First-principles data

Al$_2$O$_3$/As-terminated In$_{0.5}$Ga$_{0.5}$As(001), Ga vacancy (charge +1; 8.4 Å into the In0.5Ga0.5As from the interface; nearest its centre are As at 0.1 Å, As at 2.4 Å and As at 2.4 Å) in a stack | PBEsol on HSE06 geometries (remark: atoms' shifts narrowly missed their lab check; one small model of the interface; the alloy is an ordered stand-in; atoms move off their sites) | initial-state As 3d binding-energy shift caused by the defect (one atom 0.1 Å from the defect's centre): 1.21 eV | initial-state As 3d binding-energy shift caused by the defect (mean over 2 atoms 2.4 Å from the defect's centre): 0.51 eV | initial-state As 3d binding-energy shift caused by the defect (one atom 2.5 Å from the defect's centre): 0.50 eV | initial-state In 3d binding-energy shift caused by the defect (mean over 2 atoms 3.9 Å from the defect's centre): 0.15 eV | initial-state Ga 2p binding-energy shift caused by the defect (one atom 4.0 Å from the defect's centre): 0.18 eV | initial-state Ga 2p binding-energy shift caused by the defect (one atom 4.1 Å from the defect's centre): 0.17 eV